DFT results

Crystal & Symmetry & Case & Method & Result \\
\hline
Mo3TiSe6Te2 & Imm2, #44 & +2.25% equibiaxial strain in (010) & r2SCAN+D3(BJ) & first-shell Ti bond distance (max.) 2.611 Å; lattice strain perpendicular to the (010) planes -1.559 % \\
Cr2TiHf3Si4 & Amm2, #38 & +2% [100] uniaxial strain & r²SCAN & first-shell Ti bond distance (max.) 2.691 Å; ⟨ε⊥⟩ -0.548 % \\
ramsdellite titania & - & -2.4% [001] uniaxial strain & HSE06 & first-shell Ti bond distance (max.) 2.057 Å; ⟨ε⊥⟩ 0.613 % \\
Ti4HfN5 & Immm, #71 & +1% [010] uniaxial strain & r²SCAN & first-shell Ti bond distance (max.) 2.196 Å; ⟨ε⊥⟩ -0.183 % \\
Ti2CoS4 & C2/m, #12 & at a pressure of 6 GPa & r²SCAN & first-shell Ti bond distance (max.) 2.453 Å; ΔV/V0 -4.921 % \\
V6Ti2Zr & C2/m, #12 & at a pressure of 5 GPa & PBEsol & first-shell Ti bond distance (max.) 3.020 Å; ΔV/V0 -3.168 % \\
orthorhombic PdTi martensite & - & -1.2% [100] uniaxial strain & r²SCAN & first-shell Ti bond distance (max.) 3.012 Å; ⟨ε⊥⟩ 0.460 % \\
Hf3TiPt6 & Amm2 & +0.5% biaxial strain in the (001) plane & r²SCAN & first-shell Ti bond distance (max.) 3.442 Å; lattice strain perpendicular to the (001) planes -0.396 % \\
TiZrHf2Se8 & P2, #3 & -1.6% equibiaxial strain in (100) & r2SCAN+D3(BJ) & first-shell Ti bond distance (max.) 2.582 Å; lattice strain perpendicular to the (100) planes 0.753 % \\
AlTi5 & Cmmm, #65 & - & r²SCAN & first-shell Ti bond distance (max.) 2.908 Å \\
CuPtRhTi & Pmmm, #47 & at a pressure of 3 GPa & r²SCAN & first-shell Ti bond distance (max.) 2.786 Å; ΔV/V0 -1.286 % \\
TiZrHf2N4 & C2/m, #12 & -3% equibiaxial strain in (100) & r²SCAN & first-shell Ti bond distance (max.) 2.214 Å; lattice strain perpendicular to the (100) planes 2.400 % \\